First-principles data

According to PBEsol+DMFT, zinc-site boron (4-fold site) in ordered inverse spinel Zn2TiO4 (1 in 8) has a maximum dynamically screened moment of a d shell in the paramagnetic state of 0.117 μB and a max. instantaneous d moment of 1.171 μB. According to PBEsol+DMFT, titanium tungsten oxide (TiWO<sub>4</sub>) (space group Pnc2) has a maximum dynamically screened moment of a d shell in the paramagnetic state of 0.163 μB, a max. instantaneous d moment of 1.243 μB and an effective mass enhancement of 1.103. At the PBEsol+DMFT level, MnRh5In4 (space group P4/mmm) shows a maximum dynamically screened moment of a d shell in the paramagnetic state of 4.031 μB and a max. instantaneous d moment of 4.125 μB. At the PBEsol+DMFT level, niobium cobalt phosphide (NbCoP) (space group Pnma) shows a maximum dynamically screened moment of a d shell in the paramagnetic state of 0.154 μB, a max. instantaneous d moment of 1.720 μB and an effective mass enhancement of 1.256. According to PBEsol+DMFT, the (110) facet of Ti-Au-Al compound TiAu<sub>2</sub>Al (space group P4/mmm) (slab thickness = 6.5 Å) has a maximum dynamically screened moment of a d shell in the paramagnetic state of 0.803 μB, a max. instantaneous d moment of 1.812 μB and an effective mass enhancement of 1.538. According to PBEsol+DMFT, a neutral V<sub>Cr</sub> center in Cr-Al compound CrAl (space group Imma) (36-atom host supercell) has a maximum dynamically screened moment of a d shell in the paramagnetic state of 1.618 μB and a max. instantaneous d moment of 2.531 μB. According to PBEsol+DMFT, CrInCs<sub>2</sub>I<sub>3</sub>Cl<sub>3</sub> (space group Fmm2) has a maximum dynamically screened moment of a d shell in the paramagnetic state of 3.322 μB and a max. instantaneous d moment of 3.493 μB. According to PBEsol+DMFT, a S<sub>N</sub> center in ε-nickel nitride (25% S-doped) has a maximum dynamically screened moment of a d shell in the paramagnetic state of 0.088 μB and a max. instantaneous d moment of 1.074 μB. According to PBEsol+DMFT, S substituting for Cl (14-fold site) in YH6Cu3O6Cl3 (space group P-3m1) (1 in 6) (remark: not the ground state) has a maximum dynamically screened moment of a d shell in the paramagnetic state of 0.875 μB and a max. instantaneous d moment of 0.947 μB. According to PBEsol+DMFT, TiW4CN4 (space group Amm2) has a maximum dynamically screened moment of a d shell in the paramagnetic state of 0.039 μB and a max. instantaneous d moment of 1.448 μB. According to PBEsol+DMFT, a neutral Cr<sub>Al</sub> center in lanthanum chromium aluminum germanide (La<sub>3</sub>CrAl<sub>3</sub>Ge<sub>2</sub>) (space group P31m) (27-atom host supercell) has a maximum dynamically screened moment of a d shell in the paramagnetic state of 3.918 μB and a max. instantaneous d moment of 4.084 μB. At the PBEsol+DMFT level, a Rh<sub>Cr</sub> center in C11b AlCr<sub>2</sub> (space group I4/mmm) (site fraction 1/18) shows a maximum dynamically screened moment of a d shell in the paramagnetic state of 0.282 μB and a max. instantaneous d moment of 1.989 μB. At the PBEsol+DMFT level, a neutral Pt vacancy (next to 4 Mn and 8 Pt) in MnCoPt6 (space group P4/mmm) (32-atom cell) (remark: not the ground state) shows a maximum dynamically screened moment of a d shell in the paramagnetic state of 3.993 μB and a max. instantaneous d moment of 4.092 μB. According to PBEsol+DMFT, the (11-20) facet of barium manganese platinum oxide (BaMnPtO<sub>6</sub>) (space group P312) (slab thickness = 5.1 Å) has a maximum dynamically screened moment of a d shell in the paramagnetic state of 1.805 μB and a max. instantaneous d moment of 2.350 μB. According to PBEsol+DMFT, Cr4NiGaS8 (space group I-4m2) has a maximum dynamically screened moment of a d shell in the paramagnetic state of 3.086 μB and a max. instantaneous d moment of 3.315 μB. According to PBEsol+DMFT, a neutral Ge vacancy in LaMnGe (space group P4/nmm) (24-atom cell) has a maximum dynamically screened moment of a d shell in the paramagnetic state of 2.908 μB and a max. instantaneous d moment of 3.228 μB. According to PBEsol+DMFT, Ti3MnCo4 (space group Im-3m) has a maximum dynamically screened moment of a d shell in the paramagnetic state of 3.481 μB and a max. instantaneous d moment of 3.655 μB. According to PBEsol+DMFT, L10 NiPt (space group P4/mmm) has a maximum dynamically screened moment of a d shell in the paramagnetic state of 0.309 μB, a max. instantaneous d moment of 1.063 μB and an effective mass enhancement of 1.604. According to PBEsol+DMFT, chromium manganese ruthenium antimonide (CrMnRuSb) (space group F-43m) has a maximum dynamically screened moment of a d shell in the paramagnetic state of 3.146 μB and a max. instantaneous d moment of 3.385 μB. According to PBEsol+DMFT, Hf substituting for Ni in NiTa2O6 (space group P42/mnm) (1 in 4) has a maximum dynamically screened moment of a d shell in the paramagnetic state of 1.884 μB and a max. instantaneous d moment of 1.925 μB. According to PBEsol+DMFT, an Al<sub>In</sub> center in inverse perovskite InTi<sub>3</sub>N (site fraction 1/8) has a maximum dynamically screened moment of a d shell in the paramagnetic state of 0.246 μB and a max. instantaneous d moment of 1.614 μB. According to PBEsol+DMFT, titanium vanadium telluride (Ti<sub>3</sub>VTe<sub>6</sub>) (space group R-3) has a maximum dynamically screened moment of a d shell in the paramagnetic state of 2.283 μB and a max. instantaneous d moment of 2.715 μB. According to PBEsol+DMFT, Sr4Rh2Au2CN (space group I4/mmm) has a maximum dynamically screened moment of a d shell in the paramagnetic state of 0.000 μB, a max. instantaneous d moment of 1.126 μB and an effective mass enhancement of 1.018. At the PBEsol+DMFT level, the (001) facet of manganese copper sulfide (Mn<sub>4</sub>CuS<sub>8</sub>) (space group F-43m) (slab thickness = 4.6 Å) (remark: not the ground state) shows a maximum dynamically screened moment of a d shell in the paramagnetic state of 3.220 μB and a max. instantaneous d moment of 3.461 μB. At the PBEsol+DMFT level, the Co-Pd-Ni compound Co<sub>5</sub>Pd<sub>4</sub>Ni (space group P3m1) shows a maximum dynamically screened moment of a d shell in the paramagnetic state of 1.741 μB and a max. instantaneous d moment of 1.949 μB. At the PBEsol+DMFT level, the Nb-Cr-Pt compound NbCrPt<sub>14</sub> (space group P-1) shows a maximum dynamically screened moment of a d shell in the paramagnetic state of 2.822 μB and a max. instantaneous d moment of 3.268 μB. According to PBEsol+DMFT, the (110) surface of WRu3Si2 (space group P4/mmm) (8.1 Å film) has a maximum dynamically screened moment of a d shell in the paramagnetic state of 0.084 μB, a max. instantaneous d moment of 1.483 μB and an effective mass enhancement of 1.098. At the PBEsol+DMFT level, a Cr<sub>Nb</sub> center (site 1 of 2) in zirconium niobium molybdenum sulfide (ZrNb<sub>2</sub>MoS<sub>8</sub>) (space group P3m1) (site fraction 1/6) shows a maximum dynamically screened moment of a d shell in the paramagnetic state of 2.024 μB and a max. instantaneous d moment of 2.633 μB. At the PBEsol+DMFT level, a neutral V<sub>Ti</sub> center in Ti-Co-Al compound TiCo<sub>4</sub>Al<sub>3</sub> (space group I4/mmm) (32-atom host supercell) shows a maximum dynamically screened moment of a d shell in the paramagnetic state of 0.164 μB and a max. instantaneous d moment of 1.584 μB. At the PBEsol+DMFT level, a Si<sub>Bi</sub> center in nickel bismuth fluoride (NiBiF<sub>5</sub>) (space group C2/c) (site fraction 1/4) (remark: not the ground state) shows a maximum dynamically screened moment of a d shell in the paramagnetic state of 1.945 μB and a max. instantaneous d moment of 1.960 μB. At the PBEsol+DMFT level, a S<sub>P</sub> center in CrP (chromium phosphide) (space group P-6m2) (12.5% S-doped) shows a maximum dynamically screened moment of a d shell in the paramagnetic state of 0.180 μB and a max. instantaneous d moment of 1.888 μB. At the PBEsol+DMFT level, the (10-10) facet of manganese nickel selenide (MnNiSe<sub>2</sub>) (space group P-3m1) (slab thickness = 9.4 Å) shows a maximum dynamically screened moment of a d shell in the paramagnetic state of 4.226 μB and a max. instantaneous d moment of 4.300 μB.